Simulation summary

tetragonal AgCsH3 (space group I4/mmm, #139)
functional: BEEF-vdW
remark: without LO-TO splitting
highest zone-center phonon frequency: 1700 cm⁻¹